Q: What does PBE give for Li6TeO6 (R-3)?
A: The density is 3.21 g/cm³, the energy above competing phases is -44 meV/atom and the cohesive energy is 4.17 eV/atom.